DFT results

With r2SCAN, we obtain for a Zn atom (bonded to 4 O; 2.73 Å from the defect) at an O vacancy holding one H (charge -1; as H on metal; the missing O was bonded to 4 Zn; nearest metals Zn at 1.8 Å, Zn at 1.8 Å, Zn at 2.0 Å, Zn at 2.2 Å and Ga at 3.1 Å) in amorphous Ga-Zn-O with Ga:Zn = 1:2 (remark: such values missed their lab check; a learned potential made the glass; it may ionize in a larger cell; metals trap two of the electrons, and in HSE06 such forms are almost never as stable as charge +1) a ⁶⁷Zn quadrupolar coupling constant C_Q of 15.4 MHz and a quadrupolar asymmetry of 0.41.
With HSE06 on r2SCAN geometries, we obtain for a Ga atom (bonded to 5 O; to 4 O without the defect; 3.45 Å from the defect) at interstitial H (charge -1; as H on metal; nearest metals Zn at 1.6 Å, Ga at 1.8 Å, Ga at 2.7 Å, Ga at 2.8 Å and Ga at 2.8 Å) in amorphous Ga-Zn-O with Ga:Zn = 5:1 (remark: such values missed their lab check; a learned potential made the glass; usually not the lowest form at this charge) a C_Q (e²qQ/h) of ⁷¹Ga of -8.0 MHz.